Formula; Space group; Functional; Cell volume per atom [Å^3/atom]
rhombohedral PtCoO2; R-3m, no. 166; DFT (PBE); 10.5